{"formula": "AlAu2", "sg": "Pnma, #62", "xc": "r2SCAN meta-GGA", "rms vibrational amplitude of gold along a single axis at T = 0 K [Å]": 0.036, "rms vibrational amplitude of aluminum along a single axis at T = 0 K [Å]": 0.058}
{"formula": "AgRb2AsS4", "sg": "P-1, #2", "xc": "r²SCAN+rVV10", "rms vibrational amplitude of rubidium along a single axis at T = 0 K [Å]": 0.058, "rms vibrational amplitude of silver along a single axis at T = 0 K [Å]": 0.056, "rms vibrational amplitude of arsenic along a single axis at T = 0 K [Å]": 0.044, "rms vibrational amplitude of sulfur along a single axis at T = 0 K [Å]": 0.061}
{"formula": "olivine-type MnCaSiO4", "xc": "r²SCAN+U", "rms vibrational amplitude of calcium along a single axis at T = 0 K [Å]": 0.046, "rms vibrational amplitude of manganese along a single axis at T = 0 K [Å]": 0.046, "rms vibrational amplitude of silicon along a single axis at T = 0 K [Å]": 0.042, "rms vibrational amplitude of oxygen along a single axis at T = 0 K [Å]": 0.056}
{"formula": "IrRuInBa3O9", "sg": "P63mc, #186", "xc": "r2SCAN meta-GGA", "rms vibrational amplitude of barium along a single axis at T = 0 K [Å]": 0.037, "rms vibrational amplitude of indium along a single axis at T = 0 K [Å]": 0.030, "rms vibrational amplitude of ruthenium along a single axis at T = 0 K [Å]": 0.030, "rms vibrational amplitude of iridium along a single axis at T = 0 K [Å]": 0.026, "rms vibrational amplitude of oxygen along a single axis at T = 0 K [Å]": 0.063}
{"formula": "SnMnTe2", "sg": "R-3m, #166", "xc": "r²SCAN+rVV10", "rms vibrational amplitude of manganese along a single axis at T = 0 K [Å]": 0.054, "rms vibrational amplitude of tin along a single axis at T = 0 K [Å]": 0.045, "rms vibrational amplitude of tellurium along a single axis at T = 0 K [Å]": 0.041}
{"formula": "Bi2Na2KRb3", "sg": "P3m1, #156", "xc": "r²SCAN+rVV10", "rms vibrational amplitude of rubidium along a single axis at T = 0 K [Å]": 0.059, "rms vibrational amplitude of potassium along a single axis at T = 0 K [Å]": 0.074, "rms vibrational amplitude of sodium along a single axis at T = 0 K [Å]": 0.081, "rms vibrational amplitude of bismuth along a single axis at T = 0 K [Å]": 0.042}
{"formula": "B2 FeV", "xc": "r2SCAN meta-GGA", "rms vibrational amplitude of vanadium along a single axis at T = 0 K [Å]": 0.040, "rms vibrational amplitude of iron along a single axis at T = 0 K [Å]": 0.041}
{"formula": "Na3SbO4", "sg": "P2/c", "xc": "r2SCAN meta-GGA", "rms vibrational amplitude of sodium along a single axis at T = 0 K [Å]": 0.064, "rms vibrational amplitude of antimony along a single axis at T = 0 K [Å]": 0.030, "rms vibrational amplitude of oxygen along a single axis at T = 0 K [Å]": 0.054}
{"formula": "SnNdLi", "sg": "P63mc, #186", "xc": "r2SCAN meta-GGA", "rms vibrational amplitude of lithium along a single axis at T = 0 K [Å]": 0.095, "rms vibrational amplitude of neodymium along a single axis at T = 0 K [Å]": 0.038, "rms vibrational amplitude of tin along a single axis at T = 0 K [Å]": 0.039}
{"formula": "Nb5Si3", "sg": "I4/mcm, #140", "xc": "r2SCAN meta-GGA", "rms vibrational amplitude of niobium along a single axis at T = 0 K [Å]": 0.032, "rms vibrational amplitude of silicon along a single axis at T = 0 K [Å]": 0.043}
{"formula": "åkermanite-type MnBa2Ge2O7", "xc": "r²SCAN+U", "rms vibrational amplitude of barium along a single axis at T = 0 K [Å]": 0.039, "rms vibrational amplitude of manganese along a single axis at T = 0 K [Å]": 0.046, "rms vibrational amplitude of germanium along a single axis at T = 0 K [Å]": 0.038, "rms vibrational amplitude of oxygen along a single axis at T = 0 K [Å]": 0.063}
{"formula": "ULi6O6", "sg": "R-3m, #166", "xc": "r2SCAN meta-GGA", "rms vibrational amplitude of lithium along a single axis at T = 0 K [Å]": 0.081, "rms vibrational amplitude of uranium along a single axis at T = 0 K [Å]": 0.026, "rms vibrational amplitude of oxygen along a single axis at T = 0 K [Å]": 0.058}
{"formula": "ZnLa3O", "sg": "Imma, #74", "xc": "r²SCAN+rVV10", "rms vibrational amplitude of lanthanum along a single axis at T = 0 K [Å]": 0.041, "rms vibrational amplitude of zinc along a single axis at T = 0 K [Å]": 0.055, "rms vibrational amplitude of oxygen along a single axis at T = 0 K [Å]": 0.061}
{"formula": "MnNiAs", "sg": "P-62m", "xc": "r2SCAN meta-GGA", "rms vibrational amplitude of manganese along a single axis at T = 0 K [Å]": 0.047, "rms vibrational amplitude of nickel along a single axis at T = 0 K [Å]": 0.046, "rms vibrational amplitude of arsenic along a single axis at T = 0 K [Å]": 0.039}
{"formula": "TbTlS2", "sg": "R-3m, #166", "xc": "r²SCAN+rVV10", "rms vibrational amplitude of thallium along a single axis at T = 0 K [Å]": 0.045, "rms vibrational amplitude of terbium along a single axis at T = 0 K [Å]": 0.035, "rms vibrational amplitude of sulfur along a single axis at T = 0 K [Å]": 0.052}
{"formula": "Ca5Si2N6", "sg": "C2/m, #12", "xc": "r2SCAN meta-GGA", "rms vibrational amplitude of calcium along a single axis at T = 0 K [Å]": 0.050, "rms vibrational amplitude of silicon along a single axis at T = 0 K [Å]": 0.042, "rms vibrational amplitude of nitrogen along a single axis at T = 0 K [Å]": 0.057}
{"formula": "ε-FeSi", "sg": "P213, #198", "xc": "r2SCAN meta-GGA", "rms vibrational amplitude of iron along a single axis at T = 0 K [Å]": 0.037, "rms vibrational amplitude of silicon along a single axis at T = 0 K [Å]": 0.046}
{"formula": "Li2Si2O5", "sg": "Pbcn", "xc": "r2SCAN meta-GGA", "rms vibrational amplitude of lithium along a single axis at T = 0 K [Å]": 0.081, "rms vibrational amplitude of silicon along a single axis at T = 0 K [Å]": 0.042, "rms vibrational amplitude of oxygen along a single axis at T = 0 K [Å]": 0.058}
{"formula": "BiMnO5P", "sg": "P21/c, #14", "xc": "r²SCAN+U", "rms vibrational amplitude of bismuth along a single axis at T = 0 K [Å]": 0.032, "rms vibrational amplitude of manganese along a single axis at T = 0 K [Å]": 0.044, "rms vibrational amplitude of phosphorus along a single axis at T = 0 K [Å]": 0.041, "rms vibrational amplitude of oxygen along a single axis at T = 0 K [Å]": 0.061}
{"formula": "Mg(HSO4)2", "sg": "P21/c", "xc": "r2SCAN meta-GGA", "rms vibrational amplitude of magnesium along a single axis at T = 0 K [Å]": 0.054, "rms vibrational amplitude of hydrogen along a single axis at T = 0 K [Å]": 0.141, "rms vibrational amplitude of sulfur along a single axis at T = 0 K [Å]": 0.045, "rms vibrational amplitude of oxygen along a single axis at T = 0 K [Å]": 0.066}
{"formula": "melilite-type MgBa2Ge2O7", "xc": "r2SCAN meta-GGA", "rms vibrational amplitude of barium along a single axis at T = 0 K [Å]": 0.038, "rms vibrational amplitude of magnesium along a single axis at T = 0 K [Å]": 0.051, "rms vibrational amplitude of germanium along a single axis at T = 0 K [Å]": 0.037, "rms vibrational amplitude of oxygen along a single axis at T = 0 K [Å]": 0.061}
{"formula": "cubic Ni3B7O13I boracite", "xc": "r²SCAN+U", "rms vibrational amplitude of nickel along a single axis at T = 0 K [Å]": 0.046, "rms vibrational amplitude of boron along a single axis at T = 0 K [Å]": 0.049, "rms vibrational amplitude of oxygen along a single axis at T = 0 K [Å]": 0.047, "rms vibrational amplitude of iodine along a single axis at T = 0 K [Å]": 0.043}
{"formula": "ordered Ba0.5Sr0.5Te", "sg": "P4/mmm, #123", "xc": "r²SCAN+rVV10", "rms vibrational amplitude of barium along a single axis at T = 0 K [Å]": 0.040, "rms vibrational amplitude of strontium along a single axis at T = 0 K [Å]": 0.048, "rms vibrational amplitude of tellurium along a single axis at T = 0 K [Å]": 0.042}
{"formula": "MgRb6S4", "sg": "P63mc, #186", "xc": "r²SCAN+rVV10", "rms vibrational amplitude of rubidium along a single axis at T = 0 K [Å]": 0.055, "rms vibrational amplitude of magnesium along a single axis at T = 0 K [Å]": 0.059, "rms vibrational amplitude of sulfur along a single axis at T = 0 K [Å]": 0.060}
{"formula": "Pr2SiO4CN2", "sg": "P-1, #2", "xc": "r2SCAN meta-GGA", "rms vibrational amplitude of praseodymium along a single axis at T = 0 K [Å]": 0.033, "rms vibrational amplitude of silicon along a single axis at T = 0 K [Å]": 0.041, "rms vibrational amplitude of carbon along a single axis at T = 0 K [Å]": 0.059, "rms vibrational amplitude of oxygen along a single axis at T = 0 K [Å]": 0.057, "rms vibrational amplitude of nitrogen along a single axis at T = 0 K [Å]": 0.066}
{"formula": "Gd7CoI12", "sg": "P1", "xc": "r²SCAN+rVV10", "rms vibrational amplitude of gadolinium along a single axis at T = 0 K [Å]": 0.038, "rms vibrational amplitude of cobalt along a single axis at T = 0 K [Å]": 0.041, "rms vibrational amplitude of iodine along a single axis at T = 0 K [Å]": 0.046}
{"formula": "TaFeTe3", "sg": "P21/m, #11", "xc": "r²SCAN+rVV10", "rms vibrational amplitude of iron along a single axis at T = 0 K [Å]": 0.045, "rms vibrational amplitude of tantalum along a single axis at T = 0 K [Å]": 0.033, "rms vibrational amplitude of tellurium along a single axis at T = 0 K [Å]": 0.038}
{"formula": "W", "sg": "Im-3m", "xc": "r2SCAN meta-GGA", "rms vibrational amplitude of tungsten along a single axis at T = 0 K [Å]": 0.025}
{"formula": "Mn2ZnO6", "sg": "P-31m, #162", "xc": "r²SCAN+U", "rms vibrational amplitude of zinc along a single axis at T = 0 K [Å]": 0.044, "rms vibrational amplitude of manganese along a single axis at T = 0 K [Å]": 0.039, "rms vibrational amplitude of oxygen along a single axis at T = 0 K [Å]": 0.056}
{"formula": "W2NdKO8", "sg": "C2/m, #12", "xc": "r2SCAN meta-GGA", "rms vibrational amplitude of potassium along a single axis at T = 0 K [Å]": 0.059, "rms vibrational amplitude of neodymium along a single axis at T = 0 K [Å]": 0.032, "rms vibrational amplitude of tungsten along a single axis at T = 0 K [Å]": 0.028, "rms vibrational amplitude of oxygen along a single axis at T = 0 K [Å]": 0.057}
{"formula": "PtCaAs", "sg": "I41md, #109", "xc": "r2SCAN meta-GGA", "rms vibrational amplitude of calcium along a single axis at T = 0 K [Å]": 0.055, "rms vibrational amplitude of platinum along a single axis at T = 0 K [Å]": 0.035, "rms vibrational amplitude of arsenic along a single axis at T = 0 K [Å]": 0.043}
{"formula": "Sr2CuP2O8", "sg": "C2/m, #12", "xc": "r2SCAN meta-GGA", "rms vibrational amplitude of strontium along a single axis at T = 0 K [Å]": 0.041, "rms vibrational amplitude of copper along a single axis at T = 0 K [Å]": 0.041, "rms vibrational amplitude of phosphorus along a single axis at T = 0 K [Å]": 0.041, "rms vibrational amplitude of oxygen along a single axis at T = 0 K [Å]": 0.060}